DFT results

We ran HSE06 on La on Hf's site in HfSiO4 (I41/amd) (in its lowest form at each charge) (remark: the supercell may bias an open shell's anisotropy; not checked against measurements) and found that its lowest diagonal component of the elastic dipole tensor in its principal axes, for charge state +1 and a Fermi level at the valence band edge (positive if it swells the crystal) is 25.1 eV, its middle of the three eigenvalues of the elastic dipole P, charge state q = +1, Fermi level pinned at the VBM, P > 0 for expansion is 25.8 eV and its largest elastic dipole eigenvalue at charge +1, Fermi energy at the valence-band maximum (positive if the lattice expands) is 36.6 eV.

When the gas-phase reaction Al(CH3CH(CH3)O)(CH3)2 + Si(NH2)4 → Al(CH3CH(CH3)O)(CH3)(NH2) + Si(CH3)(NH2)3 (second reactant: a molecular model of an amino group; surface modeled: silicon nitride) is calculated with ωB97M-V//ωB97X-D3(BJ) (remark: not checked against measurements; another of the model's groups binds in the highest saddle, which may lie too low), the activation enthalpy ΔH‡ at 298 K for the singlet pathway from isolated reactants is 27.3 kJ mol⁻¹.